Computed values

With r2SCAN+rVV10, we obtain for a surface W atom (bonded to 10 W, and to N and C of the adsorbate; 0.1 Å above the adsorbate-free surface's top heavy atom) beside intact adsorbed 1,2,4-triazole on bare W(110) (coverage 0.88 per nm²) a shortest W–W bond length of 2.70 angstrom, a longest W–W bond length of 3.30 angstrom, a distance from surface W to the bonded N atom of the adsorbate of 2.11 angstrom and a distance from surface W to the bonded C atom of the adsorbate of 2.43 angstrom.